Calculated properties

compound	symmetry	method	remark	energy of mixing from Ge2Sb4S3Te5 and Sn2Sb4S3Te5 in the Pm structure [meV/atom]
SnGeSb4S3Te5	Pm	r2SCAN+rVV10	doubtful: it includes the strain energy of another functional's geometry	8.324